Va_{Pt}^× (site 3 of 3) in orthorhombic In2Pt5Rh (Pbam, no. 55) (periodic cell with 32 atoms) was studied in DFT (r2SCAN), where its mean outward shift of the defect site's first shell of neighbours equals -0.043 Å and its largest shift of a host atom equals 0.202 Å.

Zn_{Sn}^× (site 2 of 2) in monoclinic ordered Cd1.5Zn0.5SnO4 (Pm, no. 6) (periodic cell with 28 atoms) was studied in optB88-vdW, where its net spin moment of the cell equals 0.000 μB and its largest spin moment on one atom equals 0.000 μB.